First-principles data

compound	system	theory	remark	result
free-standing ZrO2 slab (parent phase: cubic Fm-3m, orientation: (111), cation layers: 5)	45 Å² surface cell, 2 H2O added to each of the top and bottom faces	r2SCAN+rVV10	not checked against measurements; the film left that phase as it relaxed, and what it became depends on the search	distance between cation planes 1 and 2, counting inward from the surface (average of top and bottom faces) 3.116 Å; distance between cation planes 2 and 3, counting inward from the surface (average of top and bottom faces) 3.048 Å
theta-Al2O3 (-201) slab model (space group C2/m, 6 cation layers, no substrate)	Miller indices referred to a 11.8 × 2.9 × 5.6 Å cell, 2×1 surface cell, 2 HF adsorbed per 41 Å² cell on each surface	r2SCAN+rVV10	not checked against measurements	distance between cation planes 1 and 2, counting inward from the surface (average of top and bottom faces) 1.837 Å; distance between cation planes 2 and 3, counting inward from the surface (average of top and bottom faces) 2.767 Å; distance between cation planes 3 and 4, counting inward from the surface (average of top and bottom faces) 1.763 Å
isolated slab with 6 metal-atom layers built from bulk non-polar Pbcn Hf0.5Zr0.5O2 in the (100) orientation	orientation referred to a 4.9 Å × 5.7 Å × 5.2 Å cell, cation planes alternately Hf and Zr, 1 surface O replaced 1:1 with NH per 30 Å² on each face	r2SCAN+rVV10	not checked against measurements; it may have no barrier to the lower form; only metastable	distance between cation planes 1 and 2, counting inward from the surface (average of top and bottom faces) 2.231 Å; distance between cation planes 2 and 3, counting inward from the surface (average of top and bottom faces) 2.519 Å; distance between cation planes 3 and 4, counting inward from the surface (average of top and bottom faces) 2.454 Å